Formula & Symmetry & Functional & Shear elastic modulus [GPa] & Tensile modulus [GPa] & lab value \\
\hline
Al & Pm & DFT (r2SCAN) & 28 & 72 & Al (Fm-3m): shear modulus 25.5 GPa (293 K, 99.99% purity), Young's modulus 69 GPa (bulk) \\
CuNa$_4$Cl$_5$ & C2/m, monoclinic & DFT (r2SCAN) & 11 & 28 & - \\